Simulation summary

In vacancy near the In-terminated InP(001)/Al2O3 interface, 1.2 Å into the InP from interface 1, the upper cation-terminated (001) face of InP against Al2O3, at a site bonded to 2 O + 2 P / TASK (remark: one site in one model; shallow levels aren't counted; the defect moves or rebonds away from this site; includes a wider rearrangement of the stack; a charge may be bound only by the small cell) / equilibrium charge state with E_F = E_VBM of InP: 3 e / q(E_F = E_CBM), InP: -3 e